[DFT-r2SCAN] Au-Cu-Sn compound Au2CuSn (Fm-3m), at p = 6 GPa (remark: without LO-TO splitting): ω_max(Γ) = 137 cm^-1
[DFT-PBEsol] Hf-Ni-Zn compound Hf4Ni3Zn (P4/mmm) (remark: without LO-TO splitting): ω_max(Γ) = 178 cm^-1
[r2SCAN+rVV10] C5H8F4N2O (C2/c) (remark: without LO-TO splitting): ω_max(Γ) = 3107 cm^-1
[PET-OMat-S (machine-learned potential)] W-Ru-Co compound W2Ru5Co (Amm2) (remark: without LO-TO splitting): ω_max(Γ) = 253 cm^-1